amorphous gallium zinc oxide with an atomic Ga:Zn ratio of 5:1, Ga atom (bonded to 4 O; 2.28 Å from the defect) at an O vacancy holding one H (charge -1; as H on metal; the missing O was bonded to 3 Ga; nearest metals Ga at 1.5 Å, Ga at 1.5 Å, Ga at 1.8 Å, Ga at 3.3 Å and Ga at 3.5 Å)
functional: r²SCAN
remark: not checked against measurements; a learned potential made the glass; metals trap two of the electrons; without the cell's charged background, about 0.2 eV higher per unit of positive charge; with the core hole its sign may differ
initial-state Ga 1s binding-energy shift (relative to its element's mean in the defect-free film): 0.33 eV
initial-state Ga 1s binding-energy shift (relative to the same atom without the defect): -0.06 eV

amorphous In-Ga oxide (In:Ga = 1:5), Ga atom (neighbours O at 1.87, 1.90, 2.00 and 2.12 Å; H at 1.57 Å; nearest metal Ga at 3.00 Å; 1.57 Å from the defect) at interstitial H (charge -1; as H on metal; nearest metals Ga at 1.6 Å, Ga at 2.3 Å, Ga at 2.4 Å, Ga at 2.8 Å and Ga at 3.0 Å)
functional: r²SCAN
remark: not checked against measurements; a learned potential made the glass; usually not the lowest form at this charge; without the cell's charged background, about 0.2 eV higher per unit of positive charge; with the core hole its sign may differ
initial-state Ga 1s binding-energy shift (relative to its element's mean in the defect-free film): -0.27 eV
initial-state Ga 1s binding-energy shift (relative to the same atom without the defect): -0.23 eV

a-In–Ga–Zn–O with cation ratio In:Ga:Zn = 1:4:1, Ga atom (bonded to 4 O; 3.04 Å from the defect) at an O vacancy (charge +2; the missing O was bonded to 2 Ga and 1 Zn; nearest metals Ga at 2.2 Å, Zn at 2.5 Å, Ga at 2.9 Å, Ga at 3.0 Å and Ga at 3.2 Å)
functional: r²SCAN
remark: not checked against measurements; a learned potential made the glass; includes a lasting rearrangement of the glass; without the cell's charged background, about 0.2 eV higher per unit of positive charge; with the core hole its sign may differ
initial-state Ga 1s binding-energy shift (relative to its element's mean in the defect-free film): 0.32 eV
initial-state Ga 1s binding-energy shift (relative to the same atom without the defect): -0.12 eV